{"compound": "β-ZrF4(100) surface", "system": "reaction Zr(THF)* + 4 F* → Zr vacancy + ZrF4(THF)(g) at a top Zr atom (originally bonded to 6 F), lateral cell area of 1.54 nm²", "method": "HSE06-D3(BJ)//r²SCAN+rVV10", "remark": "not checked against measurements", "E_des of the etch product [eV]": 3.67}
{"compound": "hydrogenated amorphous carbon (a-C:H) with 36% H (modelled as C96H54)", "system": "reaction C=C + HF → C(F)-CH of one molecule with one C=C bond, at one 1.37 Å bond picked for a low product, with the attacked C bonded to 1 H and 2 C, and the double bond's other C to 3 C at angles of 108° and 127° to the bond, in the product", "method": "r²SCAN+rVV10", "remark": "the glass is a bond-switching model", "Bader charge on the attacked C atom [e]": 0.48, "Bader charge of the double bond's other C [e]": -0.03, "Bader effective charge of the F atom originating from the molecule [e]": -0.67, "Bader charge of the transferred hydrogen [e]": 0.06}
{"compound": "the gas-phase dissociative ionization e⁻ + CoCl(CO) → Co(CO)⁺ + Cl + 2 e⁻", "method": "PBE0-D3(BJ)//ωB97X-D3(BJ)", "remark": "not checked against measurements", "thermochemical reaction threshold ΔE(0 K) [eV]": 11.53}
{"compound": "an adlayer of CHC on Ru/Si-terminated CsCl-type RuSi(110)", "system": "0.97 nm² cell", "method": "r²SCAN+rVV10//rev-vdW-DF2", "remark": "not checked against measurements", "mean reaction energy per adsorbate for forming the adlayer from CH4(g) and H2(g), at 1.0 nm⁻² [eV]": 3.53, "mean reaction energy per adsorbate for forming the adlayer from CH4(g) and H2(g), at 2.1 nm⁻² [eV]": 3.47, "mean reaction energy per adsorbate for forming the adlayer from CH4(g) and H2(g), at 4.1 nm⁻² [eV]": 3.43, "mean reaction energy per adsorbate for forming the adlayer from CH4(g) and H2(g), at 5.1 nm⁻² [eV]": 3.58, "mean reaction energy per adsorbate for forming the adlayer from CH4(g) and H2(g), at 6.2 nm⁻² [eV]": 3.76, "mean reaction energy per adsorbate for forming the adlayer from CH4(g) and H2(g), at 7.2 nm⁻² [eV]": 3.93}
{"compound": "wurtzite-type AlN with zinc substituted on 16.7% and vanadium on 8.33% of the cation sites", "system": "0 GPa, Al36Zn8V4N48 quasirandom supercell, single configuration", "method": "r²SCAN", "remark": "the gap is narrow, which makes responses unsure", "static k value perpendicular to the c-axis at fixed strain": 9.73, "static dielectric constant along c at fixed strain": 11.60}
{"compound": "amorphous 2:1:1 indium-gallium-zinc oxide", "system": "Ga atom (bonded to 4 O; 3.64 Å from the defect) at an O vacancy holding two H (charge +2; as one H on metal and a hydroxyl; the missing O was bonded to 3 In and 1 Zn; nearest metals Zn at 1.8 Å, In at 2.1 Å, In at 2.4 Å, In at 2.4 Å and Ga at 3.8 Å)", "method": "r²SCAN", "remark": "not checked against measurements; a learned potential made the glass; without the cell's charged background, about 0.2 eV higher per unit of positive charge; with the core hole its sign may differ", "initial-state Ga 1s core-level shift (CLS) from the mean Ga binding energy in the defect-free film [eV]": -0.24, "change in the atom's initial-state Ga 1s binding energy on introducing the defect [eV]": 0.15}
{"compound": "gas-phase reaction B(nBu)Cl2 → BHCl2 + C4H8", "system": "C4H8: 1-butene", "method": "CCSD(T)//PBE0-D3(BJ)", "remark": "the same calculation in ωB97M-V missed its lab check", "one-step enthalpy of the transition state relative to the reactants at 298 K [kJ mol⁻¹]": 158.1}
{"compound": "ring fragment cyclo[C(CH2CH3)(SiCl2)CHCHCHCH] adsorbed on the Si-terminated NiSi2(111) facet", "method": "optB88-vdW//rev-vdW-DF2", "remark": "the same calculation in rev-vdW-DF2 missed its lab check", "formation energy relative to CH4(g), SiH4(g), HCl(g) and H2(g) [eV]": 3.92}
{"compound": "a parallel bilayer of WS2 on MoS2 in AbA BcB stacking", "system": "sites lettered from the bottom, anions in capitals, strained to a common lattice, in an applied vertical field D/ε0, positive upward, atoms held fixed, steps are vacuum above minus below, without the applied field's own drop", "method": "LDA", "remark": "not checked against measurements", "electrostatic potential difference at -2 V/nm (above minus below, excluding the applied field's own drop) [mV]": -2109.4, "electrostatic potential difference at -1 V/nm (above minus below, excluding the applied field's own drop) [mV]": -1074.8, "electrostatic potential difference at -0.4 V/nm (above minus below, excluding the applied field's own drop) [mV]": -454.1, "electrostatic potential difference at 0 V/nm (above minus below, excluding the applied field's own drop) [mV]": -40.3, "electrostatic potential difference at 0.4 V/nm (above minus below, excluding the applied field's own drop) [mV]": 373.3, "electrostatic potential difference at 1 V/nm (above minus below, excluding the applied field's own drop) [mV]": 994.3}
{"compound": "Si", "system": "Al_i defect, charge +2, spin 1/2, about Td symmetry, nucleus: Si with 4 Si at 2.35 to 2.36 Å, 4.85 Å from the atom with the most spin, mean of 4 alike", "method": "HSE", "remark": "the isotropic part lacks core polarization", "Fermi-contact hyperfine coupling a for silicon-29 [MHz]": -55.2, "axial spin-dipolar term b of the ²⁹Si A-tensor (A∥ = a_iso + 2b) [MHz]": -6.44}
{"compound": "isolated neutral Sb–Ta atom pair", "system": "CM-frame energies, classical scattering off the repulsive wall of the lowest electronic state found", "method": "scalar-relativistic ωB97M-V", "remark": "not checked against measurements", "diffusion cross section at 100 eV [Å²]": 5.66, "diffusion cross section at 300 eV [Å²]": 3.63, "diffusion cross section at 1000 eV [Å²]": 2.07, "diffusion cross section at 3000 eV [Å²]": 1.17}
{"compound": "gas-phase reaction YCl2(NCO) → YCl2 + NCO", "method": "a collision-limit estimate on CCSD(T)//PBE0-D3(BJ)", "remark": "not checked against measurements", "upper limit of log10 k∞ (k∞ in s⁻¹) at 200 °C": -38.7, "upper limit of log10 k∞ (k∞ in s⁻¹) at 300 °C": -28.7, "upper limit of log10 k∞ (k∞ in s⁻¹) at 400 °C": -21.8}